DFT results

Task: estimate the r2SCAN+rVV10 result for triclinic C₁₃H₁₆O₂ [#2].
Answer: mh* at 29° from [11̄1] 3.3 m_0, mh* at 21° from [110] 5.1 m_0 and mh* at 11° from [11̄1̄] 9.2 m_0

Task: estimate the r2SCAN result for CaLaZnAl [F-43m].
Answer: avg. Bader charge (Ca) 1.31 e, avg. Bader charge (La) 1.12 e, avg. Bader charge (Zn) -0.98 e and avg. Bader charge (Al) -1.46 e

Task: estimate the r2SCAN+SOC result for tetragonal BaLa₂PtTe₅ [#127].
Answer: SOC-induced valence-band spin splitting 0.00 meV, valence-band spin-splitting strength αv 0.00 eV Å, spin splitting of the conduction band 0.00 meV and conduction band spin splitting parameter αc 0.00 eV Å

Task: estimate the r2SCAN result for cubic CaPt₃O₄ [#223].
Answer: C11 291 GPa, C12 166 GPa and C44 56.9 GPa